First-principles data

Cu(111): OC(O)C(O)O* → 2 CO2* | rev-vdW-DF2 | C···C distance in the TS, breaking bond 2.03 Å | abs(ν_imag) at the TS, rigid slab 440 cm-1 | net Bader charge on the adsorbate in the activated complex -0.78 e | ZPE difference between transition state and initial state -0.07 eV
elementary step CH3CH2C(O)CCCHCHC* + * → CH3CH2C(C)O* + CCHCHC* on Mo(321) | rev-vdW-DF2 | C···C distance in the TS, breaking bond 1.92 Å | abs(ν_imag) at the TS, rigid slab 418 cm-1 | net Bader charge on the adsorbate in the activated complex -3.15 e | ZPE difference between transition state and initial state -0.05 eV
CH3C(ads) → CH3(ads) + C(ads) on Al-terminated Al3Ti(110) | rev-vdW-DF2 | C···C distance in the TS, breaking bond 2.19 Å | abs(ν_imag) at the TS, rigid slab 540 cm-1 | net Bader charge on the adsorbate in the activated complex -2.48 e | ZPE difference between transition state and initial state -0.09 eV
elementary step CCHCHCC(CHC)CHO* + * → CCHCCHO* + CCHCHC* on Ru(10-15) | rev-vdW-DF2 | C···C distance in the TS, breaking bond 1.92 Å | abs(ν_imag) at the TS, rigid slab 391 cm-1 | net Bader charge on the adsorbate in the activated complex -2.23 e | ZPE difference between transition state and initial state -0.05 eV
loss of a C atom from CCCC* to give CCC* + C* on an Al-terminated θ-CuAl2(001) slab | rev-vdW-DF2 (remark: a much lower path may exist) | C···C distance in the TS, breaking bond 2.03 Å | abs(ν_imag) at the TS, rigid slab 178 cm-1 | net Bader charge on the adsorbate in the activated complex -4.56 e | ZPE difference between transition state and initial state -0.05 eV
surface reaction cyclo[C(CH2CH3)(O)CHCCHCH](a) → CH3CH2C(O)CHCCHCH(a) on the Ir(211) facet | rev-vdW-DF2 | C···C distance in the TS, breaking bond 2.20 Å | abs(ν_imag) at the TS, rigid slab 469 cm-1 | net Bader charge on the adsorbate in the activated complex -0.64 e | ZPE difference between transition state and initial state -0.08 eV
elementary step CCHCHCHCCHCHC* + * → CHCHCHC* + CCHCHC* on Rh(111) | rev-vdW-DF2 | C···C distance in the TS, breaking bond 1.98 Å | abs(ν_imag) at the TS, rigid slab 259 cm-1 | net Bader charge on the adsorbate in the activated complex -0.94 e | ZPE difference between transition state and initial state -0.09 eV
reaction ring-C6* → chain-C6* on Si-terminated tetragonal WSi2(112), chain-C6: a chain of bare carbon atoms, ring-C6: a ring of bare carbon atoms | rev-vdW-DF2 | C···C distance in the TS, breaking bond 2.07 Å | abs(ν_imag) at the TS, rigid slab 484 cm-1 | net Bader charge on the adsorbate in the activated complex -3.69 e | ZPE difference between transition state and initial state -0.09 eV
CCC(ads) → C2(ads) + C(ads) on Si-terminated Mo3Si(110) | rev-vdW-DF2 | C···C distance in the TS, breaking bond 2.06 Å | abs(ν_imag) at the TS, rigid slab 367 cm-1 | net Bader charge on the adsorbate in the activated complex -2.95 e | ZPE difference between transition state and initial state -0.10 eV
the reaction chain-C6* → 2 CCC* on Al-terminated Al3Ta(110), chain-C6: a chain of bare carbon atoms | rev-vdW-DF2 | C···C distance in the TS, breaking bond 1.93 Å | abs(ν_imag) at the TS, rigid slab 384 cm-1 | net Bader charge on the adsorbate in the activated complex -5.37 e | ZPE difference between transition state and initial state -0.04 eV
reaction C2H2* → 2 CH* on Al-terminated γ-TiAl(110) | rev-vdW-DF2 | C···C distance in the TS, breaking bond 2.03 Å | abs(ν_imag) at the TS, rigid slab 387 cm-1 | net Bader charge on the adsorbate in the activated complex -2.90 e | ZPE difference between transition state and initial state -0.08 eV
elementary step CHCC* + * → CH* + C2* on Si-terminated NbSi2(10-12) | rev-vdW-DF2 | C···C distance in the TS, breaking bond 2.00 Å | abs(ν_imag) at the TS, rigid slab 437 cm-1 | net Bader charge on the adsorbate in the activated complex -3.18 e | ZPE difference between transition state and initial state -0.07 eV
the reaction CCHCHCHC* → CHCHCHC* + C* on Si-terminated hexagonal MoSi2(10-11) | rev-vdW-DF2 (remark: the saddle has no imaginary mode on a rigid slab; the surface itself rearranges; the barrier may be too low, as DFT didn't follow the whole path) | C···C distance in the TS, breaking bond 2.56 Å | net Bader charge on the adsorbate in the activated complex -4.42 e | ZPE difference between transition state and initial state -0.11 eV
reaction chain-C6* → 2 CCC* on Al/Rh-terminated RhAl(110), chain-C6: a chain of bare carbon atoms | rev-vdW-DF2 (remark: a much lower path may exist) | C···C distance in the TS, breaking bond 2.38 Å | abs(ν_imag) at the TS, rigid slab 193 cm-1 | net Bader charge on the adsorbate in the activated complex -3.55 e | ZPE difference between transition state and initial state -0.05 eV
CHCHCHCC* → CHCHCH* + C2* on Si-terminated PtSi(011) (b < a < c) | rev-vdW-DF2 | C···C distance in the TS, breaking bond 2.29 Å | abs(ν_imag) at the TS, rigid slab 330 cm-1 | net Bader charge on the adsorbate in the activated complex -2.33 e | ZPE difference between transition state and initial state -0.12 eV
reaction cyclo[CCHCHCHCHCH]* → CHCHCHCHCHC* on Si-terminated C49-TiSi2(021) (axes a < c < b) | rev-vdW-DF2 | C···C distance in the TS, breaking bond 2.15 Å | abs(ν_imag) at the TS, rigid slab 245 cm-1 | net Bader charge on the adsorbate in the activated complex -2.42 e | ZPE difference between transition state and initial state -0.14 eV
reaction cyclo[C(CC)CCHCHCH]* → cyclo[CCCHCHCH]* + C2* on Al/Ir-terminated IrAl(110) | rev-vdW-DF2 (remark: a much lower path may exist) | C···C distance in the TS, breaking bond 1.95 Å | abs(ν_imag) at the TS, rigid slab 439 cm-1 | net Bader charge on the adsorbate in the activated complex -2.19 e | ZPE difference between transition state and initial state -0.06 eV
the reaction CH2CH* → CH2* + CH* on Mo/N-terminated β-Mo2N(001) | rev-vdW-DF2 | C···C distance in the TS, breaking bond 2.10 Å | abs(ν_imag) at the TS, rigid slab 287 cm-1 | net Bader charge on the adsorbate in the activated complex -1.13 e | ZPE difference between transition state and initial state -0.01 eV
C2H4* decomposition to 2 CH2* over silicon-terminated TiSi(210) (axis convention b < c < a) | rev-vdW-DF2 | C···C distance in the TS, breaking bond 2.06 Å | abs(ν_imag) at the TS, rigid slab 476 cm-1 | net Bader charge on the adsorbate in the activated complex -1.36 e | ZPE difference between transition state and initial state -0.08 eV
elementary step CH3CH* + * → CH3* + CH* on Ni(111) | rev-vdW-DF2 | C···C distance in the TS, breaking bond 1.99 Å | abs(ν_imag) at the TS, rigid slab 384 cm-1 | net Bader charge on the adsorbate in the activated complex -0.39 e | ZPE difference between transition state and initial state -0.04 eV